r2SCAN predicts that MoVO2 in R-3m has a density of electronic states g(E) within roughly 0.2 eV on either side of the Fermi level of 0.705 states/eV per atom and an average Fermi velocity of 3.420 10⁵ m/s.